Simulation summary

According to LC-ωPBE-D3(BJ)/SMD//B3LYP-D4 with no outer waters, the aqueous conversion of [WO(C2O4)3]²⁻ (pentagonal bipyramidal, singlet, ligand bound by 6 carboxyl O) to [WO(C2HO4)(C2O4)2(OH)]²⁻ (pentagonal bipyramidal, singlet, ligand bound by 5 carboxyl O, protonated at carboxyl O) (balanced by liquid water; ligand, in any protonation state: oxalate) (remark: not checked against measurements) has a ΔG°(25 °C) of 28.1 kJ/mol.
According to r²SCAN + T-matrix and Boltzmann transport, a Cr dopant on an Al site in corundum (Al2O3) (charge state -1, 4 unpaired electrons, free-carrier scattering neglected, defect concentration 1 × 10²⁰ cm⁻³, directionally averaged) (remark: this method missed its lab check on dopants that give free carriers; the defect's scattering is probably a little low; leaves out scattering by the defect's spin or reorientation) has a decrease in the lattice contribution to the thermal conductivity at 300 K of 27 % and an excess thermal resistivity at 300 K of 9.4 m K/kW.
According to PBE0-D3(BJ)/SMD//B3LYP-D4, the aqueous cleavage of the Si-N bond of Si(SiH3)3-NHSiH3 (a cluster model of silicon-rich nitride) by water (3 further explicit waters, in pure water, associative path) (remark: this method missed its lab check; the change with temperature is unreliable; ωB97M-V's Si-N barriers are far below those from measured etch rates) has a log10 of the Eyring rate constant per bond (s⁻¹) in pure water at 80 °C of -2.6 and a log10 of the Eyring rate constant per bond (s⁻¹) in pure water at 160 °C of -1.4.
According to RPBE//rev-vdW-DF2, the decomposition of CH3CH(CH3)NC(CH2)NCH(CH2)CH2* into CH3C(CH3)NC(CH2)NCH(CH2)CH2* and H* over Ni/Si-terminated NiSi(010) (lattice constants ordered b < a < c) (remark: may include a sideways shift of the top layer, which this method favours) has a forward barrier Ea,fwd, referenced to the adsorbed reactant of 0.98 eV.
According to r²SCAN, a Sr dopant on an Al site in Al3YN4 in Cm (ordered-alloy cell, site 2a, N coordination number 4, mean interatomic distance to these N atoms 1.96 Å) has a Bader charge of the Sr atom in charge state -1 of 1.42 e.
At the r²SCAN+rVV10 level, the band of the O-H stretch of weakly hydrogen-bonded OH bonded to Hf and three Mg (the higher in wavenumber of 2 such; one mode per cell) at the reacting site after the step O-H* + Hf(NMe2)4 → O-Hf(NMe2)3* + HNMe2 on hydroxylated MgO(111) with 13.1 bridging OH groups per nm² (0.9 nm² surface cell) (remark: such values missed their lab check in r2SCAN+rVV10; the product may have lower forms; rough for a hydrogen-bonded group) shows an anharmonicity-corrected wavenumber (Morse model) of 3577 cm⁻¹.
At the r²SCAN level, an O atom (neighbours Zn at 1.93 Å (which has 4 O), Zn at 1.95 Å (4 O), Zn at 2.00 Å (4 O), In at 2.22 Å (5 O)) in amorphous phase of In-Ga-Zn-O with 2:1:3 cation stoichiometry (quenched, defect-free, sample ID 5) (remark: not checked against measurements; a learned potential made the glass) shows a ΔEB(O 1s, initial state) with respect to the pristine-film O average of -0.16 eV.
According to r²SCAN+rVV10, one H2O molecule in amorphous GeSe (at one cell's bottleneck, centred 1.98 Å from the nearest atom of the undisturbed glass, closest contact H to Se 2.06 Å) (remark: not checked against measurements; a learned potential made the glass; a lower path may be missing) has a percolation barrier for permeation through the glass, measured from the free gas of 0.61 eV, an activation energy for diffusion, from the most stable site to the top of the easiest path through the glass of 1.10 eV and a ΔZPE (permeation barrier) of 0.06 eV.
At the r²SCAN+rVV10 level, a free-standing (0001) film of 6 cation layers cut from wurtzite (P63mc) AlN (2×2 cell, with 1 × (F⁻ added on the positive face and H⁺ added on the negative face) per 33 Å² cell, faces named by its polarization as cut) (remark: not checked against measurements; the film left that phase as it relaxed, and what it became depends on the search) shows a mean QTAIM charge of the cations in cation plane 1 from the surface at the positive end of the polarization of 2.41 e, a mean QTAIM charge of the cations in cation plane 2 from the surface at the positive end of the polarization of 2.42 e, a mean QTAIM charge of the cations in cation plane 3 from the surface at the positive end of the polarization of 2.42 e, a mean QTAIM charge of the cations in cation plane 4 from the surface at the positive end of the polarization of 2.42 e, a mean QTAIM charge of the cations in cation plane 5 from the surface at the positive end of the polarization of 2.42 e and a mean QTAIM charge of the cations in cation plane 6 from the surface at the positive end of the polarization of 2.40 e.
At the r²SCAN with half a core hole level, an O atom (neighbours Ga at 1.84 Å (which has 4 O), Ga at 1.88 Å (6 O), Ga at 1.98 Å (6 O)) in amorphous In-Ga oxide (In:Ga = 1:5) (defect-free, quenched sample 3, rearranged to a lower form, 1 eV broadening, energy scale calibrated to ZnO's measured peak) (remark: not checked against measurements; a learned potential made the glass) shows an O K-edge absorption intensity at the top of peak 1 of 3 (as a cross section) of 0.91 Mb, a peak absorption cross section at the oxygen K edge (2nd peak out of 3) of 1.39 Mb and an O K-edge NEXAFS cross section at the 3rd of 3 maxima of 1.26 Mb.
At the LDA on PBEsol geometries level, randomly distributed O interstitials in Mo3Si in Pm-3n (6.2 for every 100 atomic sites of the perfect crystal) (remark: the interstitials may not be on their most stable site; not fully relaxed) shows a density of states at the Fermi level of 0.50 states/(eV atom).
At the HSE06 ΔSCF level, a Si atom (bonded to 4 Si at 2.37 to 2.43 Å; 2.9 Å from the defect's centre; 2.1 Å into the Si from the interface) at interstitial H (charge -1; 1.0 Å into the Si from the interface) in a stack of Si4O5N2 on Si(001) (remark: atoms' shifts narrowly missed their lab check; one small model of the interface; a bond of the stack has broken; the frozen core made Si's shifts 12% too large in test molecules) shows a Si 2p binding energy minus its mean over interior atoms of the silicon without the defect of -0.44 eV.
At the rev-vdW-DF2//r²SCAN+rVV10 level, the ligand transfer F* + CF3COOH → CF3COO* + HF, which hands CF3COO to a top Si atom (originally bonded to 3 O and 1 F) on (101) surface of α-cristobalite SiO2 with 4.9 F/nm² (1.63 nm² supercell) (remark: r2SCAN+rVV10 missed its lab check on barriers) shows an E(TS) − E(adsorbed state) of 1.18 eV, an energy of the TS referenced to the separated reactants of 0.78 eV, an ETS − E_products(ads) of 0.03 eV and a max_(i<j) (Ej − Ei) along the reaction path, including desorption of 1.18 eV.
At the r²SCAN+rVV10 level, a substrate-free Hf0.5Zr0.5O2 film with a thickness of 6 cation layers, cut parallel to the (111) plane of the polar Pca21 crystal (polar axis c, Hf and Zr in alternate planes, with 1 × (OH⁻ added on the positive face and H⁺ added on the negative face), doped with 1 Sr for Hf and 1 O vacancy per 45 Å² cell, dopants in the outermost cation layer at the polarization's negative face) (remark: not checked against measurements; includes a lasting rearrangement of the host; sensitive to the arrangement of H; the k-mesh can miss a band edge) shows an ionization potential (IP) on the positive-polarization side of 6.58 eV, an ionisation energy at the polarisation's negative face of 5.12 eV, an electron affinity χ of the positively poled surface of 2.72 eV, a depth of the conduction band minimum below the vacuum level of the negative polar face of 1.26 eV and a calculated energy band gap (counting any surface states) of 3.85 eV.
According to B2GP-PLYP-D3(BJ)//ωB97X-D3(BJ), the gas-phase dissociative electron attachment e⁻ + NbF5(NHMe2) → NbF4(NHMe2)⁻ + F (remark: not checked against measurements; a ground state's spin is unsure) has a 0 K thermochemical threshold energy of 4.94 eV.
According to ωB97M-V/C-PCM//B3LYP-D4, Si–O bond cleavage in SiF3-OSiH3 (a cluster model of SiO2) by HF in aqueous solution (1 M etchant, 4 more waters treated explicitly, associative channel) (remark: this method missed its lab check; no saddle was found, so a constrained structure stands in for it) has a relative Gibbs energy of TS1 (Si-F bond forming and H transfer, 25 °C, separated reactants taken as zero) of 35.2 kJ/mol.
At the TASK level, a Si vacancy near the SiO2/Si(111) interface (1.9 Å into Si from interface 1, 4-fold Si-coordinated site) (remark: one site in one model; one charge is only metastable; a nearby site is lower; a lower state of another sort isn't counted; the same calculation in HSE06 missed its lab check) shows a (+1/0) charge transition level above the Si VBM of -0.11 eV.
According to r²SCAN, wurtzite CdSe (P63mc) with Cl on 1.39% of the Se sites (2.4×10²⁰ cm⁻³) (periodic array of neutral dopants, at the undoped r2SCAN+rVV10 lattice, no spin-orbit coupling) (remark: the same calculation in HSE06 missed its lab check) has a calculated bandgap shift upon doping, measured between the host-like band edges of -0.013 eV.
At the r²SCAN level, a S dopant on an As site in AlAs (lowest formation energy configuration for each q) (remark: not checked against measurements) shows a one third of the trace of the isotropic elastic dipole tensor, Tr(P)/3, in the +1 charge state with the Fermi energy at the valence-band edge (positive if the defect expands the lattice) of -2.6 eV.
According to r²SCAN on HSE06 geometries, an Os dopant on a Hf site in monoclinic HfO2 in P2_1/c (charge -3, spin 1/2, about C1 symmetry, nucleus: Os with 4 O at 1.97 to 2.09 Å and 1 Hf at 2.62 Å, part of the defect and with the most spin) (remark: transition-metal guests' couplings missed their lab check; this charge is never the stable one; the orbital term is left out, and may be large; the isotropic part lacks core polarization; in a test radical the isotropic part was over 25% off the all-electron value) has a ¹⁸⁹Os anisotropic hyperfine parameter b (A∥ = a + 2b) of -60.4 MHz.
At the RPBE level, a single Co adatom at an A step (with a square microfacet) of Zr(0001) (remark: the same calculation in r2SCAN+rVV10 missed its lab check on metal adatoms; functionals disagree on its spin; the slab's magnetism may be an artefact) shows an adatom adsorption energy at the lower step edge, referenced to the isolated atom (negative if bound) of -4.894 eV.
According to transition-state theory on r²SCAN+rVV10, the etch step (*Ge)(*GeH)2Ge(OH) + HF(g) → (*GeH)2GeF(OH) + *GeH (HF breaking the Ge-Ge back bond) on Ge(110), with one H on each top Ge atom (1.36 nm² cell) (remark: this method missed its lab check on barriers) has a decadic logarithm of the barrier-crossing frequency per vacant site in s⁻¹ from the gas at 1 Torr and 25 °C of -18.9, a decadic logarithm of the barrier-crossing frequency per vacant site in s⁻¹ from the gas at 1 Torr and 250 °C of -9.4, a decadic logarithm of the barrier-crossing frequency per vacant site in s⁻¹ from the gas at 1 Torr and 600 °C of -4.3, a log base 10 of the per-second reaction rate constant of the adsorbed species at 25 °C of -18.1, a log base 10 of the per-second reaction rate constant of the adsorbed species at 250 °C of -4.9 and a log base 10 of the per-second reaction rate constant of the adsorbed species at 600 °C of 2.1.
At the r²SCAN level, Ir on a lattice site in Mo in Im-3m (remark: not checked against measurements) shows a dissolution energy of Ir, referenced to bulk Ir of 0.33 eV.
According to PBEsol on r²SCAN geometries, an Re atom occupying an Nb site in amorphous Ni60Nb40 (mean across local environments, one per site) (remark: not checked against measurements; a learned potential made the glass; only 2 sites gave a value) has a substitution energy relative to bulk Re and bulk Nb of 0.43 eV.
According to RPBE//rev-vdW-DF2, the decomposition of HI* to H* and I* on the (10-12) surface of TaSi2, Si-terminated and precovered with 7.9 Si per nm² (supercell area of 1.53 nm²) (remark: not checked against measurements; the surface itself rearranges) has a ΔE_rxn (species adsorbed separately) of -1.04 eV.
According to HSE06 on r²SCAN geometries, an O atom (neighbours Ga at 1.83 Å (which has 3 O), Ga at 1.87 Å (4 O), Zn at 2.12 Å (4 O); 2.51 Å from the defect) at an O vacancy holding one H (charge 0; as H on metal; the missing O was bonded to 1 In, 1 Ga and 2 Zn; nearest metals Zn at 2.0 Å, Zn at 2.0 Å, Ga at 2.5 Å, In at 2.6 Å and Ga at 3.3 Å) in amorphous InGaZnO4 (a-InGaZnO4) (remark: a learned potential made the glass; this form is never the stable one in HSE06) has a s-like net spin within the atom's PAW radius of 0.007 electrons and a p component of the local spin magnetization in the PAW sphere of 0.079 electrons.
At the GGA-PBEsol level, a single Ta adatom at a close-packed step of Cu(100) (remark: the same calculation in r2SCAN+rVV10 missed its lab check on metal adatoms; the adatom is metastable, as it's lower once it enters or rearranges the surface; functionals disagree on its spin) shows an adatom adsorption energy at the lower step edge, referenced to the isolated atom (negative if bound) of -6.133 eV.
According to harmonic transition-state theory on RPBE//rev-vdW-DF2, N2O* → NO* + N* on Ru(0001) already carrying 4.9 × 10¹⁴ C2H5/cm² (supercell area of 1.02 nm²) (remark: the layer has a lower arrangement that the search missed; the layer rearranges into a higher form than its reference, and a lower one may exist; the search may have missed a lower arrangement of the layer; the reactant is unbound in this method, so this means little) has a 200 °C forward rate constant, log10(k/s⁻¹) of 11.5, a 300 °C forward rate constant, log10(k/s⁻¹) of 11.8 and a 400 °C forward rate constant, log10(k/s⁻¹) of 11.9.
According to r²SCAN with semicore states, an O atom (bonded to 1 In and 2 Ga at 1.82 to 2.30 Å) in amorphous In-Ga oxide (In:Ga = 1:2) (defect-free, quenched sample 3) (remark: such values missed their lab check; a learned potential made the glass) has a ¹⁷O NMR quadrupolar coupling parameter C_Q of 2.53 MHz.
At the r²SCAN level, a complex of a Be dopant on a Si site and a Sc dopant on a Si site in 4H-SiC (4H, q = -1, C1 defect symmetry) (remark: the structure may be metastable in r2SCAN; the structure changed as it relaxed) shows an average Be–C bond length (3 bonds of the defect Be, 96-site supercell, single k-point) of 1.807 Å and a net spin magnetic moment of 0 Bohr magnetons.
According to DD-PBE0 on HSE06 geometries, a complex of a Mg dopant on a Zr site and a N dopant on an O site in monoclinic ZrO2 in P2_1/c (charge +2, spin 1/2, on the O site with 3 Zr at a mean 2.09 Å, about C1 symmetry, nucleus: O with 1 N at 1.31 Å and 2 Zr at 2.17 to 2.47 Å, 1.31 Å from the atom with the most spin) has an a_iso(¹⁷O) of -19.0 MHz, a ¹⁷O anisotropic hfi parameter (A∥ − a)/2 of -37.7 MHz, a ¹⁷O quadrupole coupling constant of -11.4 MHz and a net unpaired spin inside the atomic Voronoi polyhedron of 0.213 electrons.
At the rev-vdW-DF2 level, the reaction 3 Al(CH3CH(CH2)CH3)3(g) + 1/2 [Cu(Me-amd)]2(g) → CuAl2(s) + Al(CH3CH(CH2)CH3)2(Me-amd)(g) + 7 CH3C(CH2)CH3(g) + 7/2 H2(g) (Me-amd: N,N'-dimethylacetamidinate) (remark: this method missed its lab check, putting depositions too far uphill) shows a ΔEel for the reaction of 2.35 eV, a ΔG at 200 °C with each gas at 1 bar of -4.26 eV, a ΔG at 300 °C with each gas at 1 bar of -5.43 eV and a ΔG at 400 °C with each gas at 1 bar of -6.61 eV.